{"compound": "CrTiTaO6", "space_group": "P42nm", "method": "r2SCAN", "atomic volume [Å³ per atom]": 10.7}